First-principles data

Compound, Space group, Functional, Interband part of Im ε(ω) at a photon energy of 3 eV, Interband part of Im ε(ω) at a photon energy of 5 eV
Hf6IrSe2 (hafnium iridium selenide), "P-62m, #189", r2SCAN, 15, 11
EuIr2B2, Fddd, r2SCAN, 15, 6.6